r²SCAN+rVV10 predicts that a single Zn atom adsorbed at the B step edge (triangular microfacet) of Au(111) (remark: this method missed its lab check on metal adatoms) has an E_ads at the step foot (vs. free atom, negative = bound) of -2.100 eV. CCSD(T)//ωB97X-D3(BJ) gives the gas-phase dissociation Si(OMe)2(OiPr) → Si(OMe)(OiPr) + OCH3 (remark: not checked against measurements) a bond dissociation energy D_0 of 2.84 eV. r²SCAN+rVV10//rev-vdW-DF2 predicts that the reaction Ni(iPr-amd)2* → Ni(iPr-amd)* + iPr-amd* on Al/Ni-terminated NiAl(110) precovered with 2.4 CH3 per nm² (1.64 nm² cell, iPr-amd: N,N'-diisopropylacetamidinate) (remark: the same calculation in rev-vdW-DF2 missed its lab check on clean surfaces' barriers; only an estimate, as no saddle converged) has a forward barrier Ea,fwd, referenced to the adsorbed reactant of 0.46 eV. rev-vdW-DF2 gives Si in a subsurface interstitial site below the Al-terminated (110) face of TiAl in the γ phase (indices of the four-atom cell, 1.5 Si atoms/nm², most stable site 2.15 to 5 Å deep) (remark: a whole plane shifted sideways, so it may depend on the slab's size; metastable, as a structure with a displaced host atom lies over 1 eV lower) a perpendicular height of silicon measured from the outermost atoms of the clean surface of -4.50 Å, a distance from the silicon atom to its nearest aluminum neighbor of 2.21 Å, a distance from the silicon atom to its nearest titanium neighbor of 2.45 Å and an atoms-in-molecules (AIM) charge of silicon of -2.43 e.